Computed values

With HSE06 ΔSCF on r²SCAN geometries, we obtain for a silicon atom occupying a hafnium lattice site neighboring the fluorine interstitial in monoclinic hafnium oxide (charge -1, atom: O with 1 Si at 1.60 Å and 2 Hf at 2.11 to 2.21 Å, 1.6 Å from the defect) (remark: such values missed their lab check) a core-level O 1s binding-energy shift (relative to the same site in the perfect crystal) of 1.38 eV and a core-level O 1s binding-energy shift (relative to the mean over O's sites in the perfect crystal) of 1.12 eV. With ωB97M-V/C-PCM//B3LYP-D4, we obtain for the acid attack by aqueous H₃O⁺ on PH(O)(OCH₂CH₃)-OCH₂CH₃ that hydrolyzes its P-O bond (with 3 extra explicit water molecules and 1 M etchant, via an associative route) (remark: this method missed its lab check; probably too high, as the hydronium must stay beside the bond) a Gibbs energy of the reactant complex relative to the separated reactants (25 °C) of 24.0 kJ/mol, a Gibbs energy of the first transition state relative to the separated reactants (P-O forms, 25 °C) of 116.1 kJ/mol, a Gibbs energy of the first intermediate relative to the separated reactants (adduct, 25 °C) of 99.3 kJ/mol, a Gibbs energy of the second transition state relative to the separated reactants (H transfer, 25 °C) of 102.8 kJ/mol and a Gibbs energy of the second intermediate relative to the separated reactants (adduct, 25 °C) of 110.9 kJ/mol. Calculations on the reaction Si-C + HBr → Si-Br + H-C of one molecule with one Si-C bond in hydrogenated amorphous silicon carbonitride (SiCN:H) with 39% H (modelled as Si36N22C28H54) (at one 1.92 Å bond picked for a low transition state, with the attacked Si bonded to 2 N and 2 C, and the leaving C to 1 H and 3 Si at angles of 93°, 102° and 146° to the bond, with the molecule beside it, before it reacts) with r²SCAN+rVV10 (remark: the glass is a bond-switching model) yield a Bader charge of the attacked Si of 2.87 e, a Bader charge of the leaving C of -2.10 e, a Bader charge of the molecule's Br of -0.27 e and a Bader charge of the transferred H of 0.21 e. Calculations on the reaction H2O(g) → OH* + H* (dissociative adsorption) at two neighbouring top atoms (bare Si and bare Si) on H/Si(111) surface, H-covered everywhere but the reaction site (cell cross-section 1.15 nm² parallel to the surface) with r²SCAN+rVV10 yield a length of the new O-Si bond in the product of 1.66 Å and a length of the new H-Si bond in the product of 1.49 Å. With optB86b-vdW on r²SCAN geometries, we obtain for the iron interstitial in nickel monosilicide (NiSi) (space group Pnma, orthorhombic) (remark: not checked against measurements; it pushes an atom of Ni off its site) a solution energy (against bulk Fe) of 0.71 eV. Calculations on the reaction CH3CH(CH3)NCCHN* → CH3C(CH3)NCCHN* + H* on Al/Co-terminated CoAl(110) with harmonic transition-state theory on rev-vdW-DF2 (remark: this method missed its lab check on barriers) yield a log10 of the forward rate constant in s⁻¹ (200 °C) of 6.1, a log10 of the forward rate constant in s⁻¹ (300 °C) of 7.3, a log10 of the forward rate constant in s⁻¹ (400 °C) of 8.1 and a log10 of the backward rate constant in s⁻¹ (300 °C, per site at unit coverages) of 0.4. Calculations on an O atom (neighbours Ga at 1.84 Å (which has 3 O), Ga at 1.89 Å (4 O), Ga at 2.04 Å (6 O); 2.95 Å from the defect) at an O vacancy holding one H (charge +1; as H on metal; the missing O was bonded to 1 In and 2 Ga; nearest metals Ga at 1.7 Å, In at 2.0 Å, Ga at 2.8 Å, Ga at 2.9 Å and Ga at 3.3 Å) in amorphous oxide with a metal composition of In:Ga:Zn = 2:3:1 with LAK on r²SCAN geometries (remark: such values missed their lab check; a learned potential made the glass) yield a quadrupole coupling C_Q of ¹⁷O of 5.09 MHz and a field-gradient asymmetry η of 0.29. Calculations on V_O + 2H defect complex in low-density amorphous InGaZnO₄ (4.75 g cm⁻³) with hybrid DFT (HSE06) (remark: a learned potential made the glass; not checked against measurements; the RPA puts such levels lower in energy) yield a standard deviation over sites of the transition level (+2/0) of 0.25 eV and a standard deviation over sites of the transition level (+2/0, after any downhill hop at each charge) of 0.20 eV. Calculations on the gas-phase protolysis Mo(N(CH3)2)4 + CH3OH → Mo(N(CH3)2)3(CH3O) + HN(CH3)2 with ωB97M-V//ωB97X-D3(BJ) (remark: this method missed its lab check on activation energies) yield an activation enthalpy at 298 K (from separated reactants, singlet path) of 7.7 kJ/mol. With DFT (r2SCAN), we obtain for interstitial H near the interface of Si2N2O on Si(001) (4.3 Å into the amorphous Si2N2O from interface 2, bonded to 1 N at charge +1, bonded to 2 Si at charge -1, Fermi level at the VBM of Si, against H2 molecules) (remark: one site in one model; its depth differs with its charge; not checked against measurements) a formation energy (charge -1) of 1.80 eV. Calculations on polar orthorhombic Hf₀.₅Zr₀.₅O₂ (space group Pca2_1) with 3.12% of the cations replaced by Gd and 3.12% by Ta (cell and ions relaxed to zero stress, single Hf₁₅Zr₁₅GdTaO₆₄ SQS cell) with r²SCAN+rVV10 yield a mean static permittivity (at fixed strain) of 23.3, a static permittivity along the long axis a (at fixed strain) of 20.4, a static permittivity along b (at fixed strain) of 25.2 and a static permittivity along the polar axis c (at fixed strain) of 24.2. Calculations on gaseous SiO with PBE0-D3(BJ) yield a dipole moment of 3.14 D, a HOMO energy of -8.82 eV, a theoretical HOMO-LUMO gap of 6.79 eV, a zero-point energy of 7.6 kJ/mol and a standard entropy at 298 K of 212 J/(mol K). Calculations on yttrium on the copper sublattice at the γus configuration for (110) slip by 1/2[11̄0] in copper (Cu) (space group Fm3̄m, cubic) with DFT (r2SCAN) yield a Bader charge of Y (on the site nearest the fault plane) of 1.60 e, a distance from Y to its nearest atom (on the site nearest the fault plane) of 2.552 Å, a Bader charge of Y (far from the fault) of 1.51 e, a distance from Y to its nearest atom (far from the fault) of 2.659 Å and a relaxation volume (far from the fault) of 16.4 Å³. Calculations on the first-order saddle point on the gas-phase potential energy surface for Si(CH₃)₃(OCH₃) + B(OH)(OSiH₃)₂ → Si(CH₃)₃(OB(OSiH₃)₂) + CH₃OH (singlet path; second reactant: a molecular model of boron's hydroxyl; surface modeled: silica) with ωB97X-D3(BJ) yield a magnitude of the imaginary frequency of 187 cm-1 and a total Hirshfeld charge on the first reactant's atoms of 0.19 e. Calculations on CHOH* → COH* + H* on the Si-terminated Mo₅Si₃(110) surface with r²SCAN+rVV10//rev-vdW-DF2 (remark: the same calculation in rev-vdW-DF2 missed its lab check) yield an activation barrier from the adsorbed reactant of 0.45 eV. Calculations on the coincidence interface of Cu(111) with two sheets of graphene (12:13 surface unit cell match, twist angle 16.1°, graphene strain -1.5% and -1.5%) with DFT (r2SCAN) (remark: not checked against measurements; an idealized interface) yield a work of cleaving inside the Cu, leaving its interfacial layer attached of 2.72 J/m². With HSE06 on r²SCAN+rVV10 geometries, we obtain for HfO₂ in the tetragonal P42/nmc phase with 12.5% cerium substitution on the cation sublattice (εxx = εyy = +2% referred to the polar phase's (111) plane, this phase's own lowest-energy orientation, one SQS realization, Hf₂₈Ce₄O₆₄) (remark: not checked against measurements; the tetragonal cell is distorted, and is tetragonal only on average) a theoretical band gap (counting any defect levels) of 3.8 eV. Calculations on the reaction OH* + MeSO3H → O3SMe* + H2O (surface group's replacement) on bixbyite In₂O₃(111) ALD starting surface with 3.4 bridging hydroxyls (OH) per nm² (cell cross-section 1.78 nm² parallel to the surface) with ωB97M-V//r²SCAN+rVV10 (remark: not checked against measurements) yield a reaction energy (from the separated reactants to the separated products, at the best site found) of -1.91 eV. Calculations on the aqueous conversion of [In(C4H5O4)(OH)(H2O)4]⁺ (octahedral, singlet, ligand bound by 1 carboxyl O, protonated at carboxyl O) to [In(C4H5O4)(OH)(H2O)3]⁺ (octahedral, singlet, ligand bound by 2 carboxyl O, protonated at carboxyl O) (balanced by liquid water; ligand, in any protonation state: succinate) with ωB97M-V/SMD//B3LYP-D4 with no outer waters (remark: not checked against measurements) yield a standard Gibbs energy change at 25 °C of -7.6 kJ/mol. Calculations on a Si dangling bond (backed by three O) near the interface of nitrided SiO2 on Si(001) (5.9 Å into the amorphous SiO2 from interface 1) with HISS (remark: one site in one model; the same calculation in HSE06 missed its lab check) yield a transition level above valence band of Si (+1/0) of 0.38 eV. With r²SCAN+SOC + Boltzmann transport with a constant relaxation time, we obtain for YCI (space group C2/m, monoclinic) (relaxed using the r2SCAN functional, b the shortest axis and c the longest) (remark: the same calculation in r2SCAN missed its lab check on Hall coefficients for a constant mean free path; without dispersion, so weakly bound layers or chains may lie too far apart; so anisotropic that a polycrystal's value can lie far from the mean; numerically unsure, as it hardly conducts in one direction) an ordinary weak-field Hall coefficient at 295 K (negative if electron-like) (averaged over directions) of 13.2 ×10⁻¹⁰ m³/C. Calculations on the Br + Lu system (two neutral atoms in free space) (lowest state identified, spin-unrestricted SCF) with scalar-relativistic r²SCAN (remark: spin-contaminated, so the true ground state's may differ) yield a net number of unpaired spins (1 Å apart) of 0.00, a net number of unpaired spins (1.1 Å apart) of 2 and a net number of unpaired spins (1.2 Å apart) of 2. Calculations on the step ScI* + H* → Sc* + HI* on the Al/Sc-terminated Al₃Sc(111) surface with rev-vdW-DF2 (remark: this method missed its lab check; no saddle, and the path may rise further; the top lies below the separated reactants or products) yield an energy of the proposed path's top above the separately adsorbed reactants of 2.52 eV. Calculations on NH₃* → NH₂* + H* on the Al-terminated Al₃Ta(110) surface with harmonic transition-state theory on r²SCAN+rVV10//rev-vdW-DF2 (remark: the same calculation in rev-vdW-DF2 missed its lab check on barriers; a lower minimum than the products' lies just after the saddle) yield a log10 of the backward rate constant in s⁻¹ (300 °C, per site at unit coverages) of 0.8.